{"formula": "LaBiO2S", "sg": "#11", "xc": "DFT-r2SCAN", "frequency of the strongest IR mode [cm-1]": 249, "band strength A of the most intense IR absorption [km/mol]": 1285, "sum of IR intensities [km/mol]": 4933, "frequency of the highest polar LO mode [cm-1]": 540}
{"formula": "HgCd2SeS2", "sg": "#36", "xc": "r2SCAN+rVV10 and r2SCAN", "frequency of the strongest IR mode [cm-1]": 246, "band strength A of the most intense IR absorption [km/mol]": 310, "sum of IR intensities [km/mol]": 1628, "frequency of the highest polar LO mode [cm-1]": 289}
{"formula": "Zn2(TeO3)F2", "sg": "Pnma", "xc": "DFT-r2SCAN", "frequency of the strongest IR mode [cm-1]": 678, "band strength A of the most intense IR absorption [km/mol]": 662, "sum of IR intensities [km/mol]": 3522, "frequency of the highest polar LO mode [cm-1]": 781}
{"formula": "Cu2ZrSn2S5", "sg": "C2/m", "xc": "DFT-r2SCAN", "frequency of the strongest IR mode [cm-1]": 175, "band strength A of the most intense IR absorption [km/mol]": 1533, "sum of IR intensities [km/mol]": 7895, "frequency of the highest polar LO mode [cm-1]": 321}
{"formula": "C6H8CoO4", "sg": "C2/c", "xc": "r2SCAN+rVV10 and HSE06", "frequency of the strongest IR mode [cm-1]": 1541, "band strength A of the most intense IR absorption [km/mol]": 1570, "sum of IR intensities [km/mol]": 4576, "frequency of the highest polar LO mode [cm-1]": 3107}
{"formula": "brown phase BaNd2CuO5", "xc": "r2SCAN and HSE06", "frequency of the strongest IR mode [cm-1]": 248, "band strength A of the most intense IR absorption [km/mol]": 1447, "sum of IR intensities [km/mol]": 6852, "frequency of the highest polar LO mode [cm-1]": 652}
{"formula": "Na3Ni(CO3)(PO4)", "sg": "#11", "xc": "r2SCAN+U and HSE06", "frequency of the strongest IR mode [cm-1]": 1551, "band strength A of the most intense IR absorption [km/mol]": 1192, "sum of IR intensities [km/mol]": 6810, "frequency of the highest polar LO mode [cm-1]": 1608}
{"formula": "Na2RuO3", "sg": "#15", "xc": "r2SCAN and HSE06", "frequency of the strongest IR mode [cm-1]": 442, "band strength A of the most intense IR absorption [km/mol]": 827, "sum of IR intensities [km/mol]": 3511, "frequency of the highest polar LO mode [cm-1]": 662}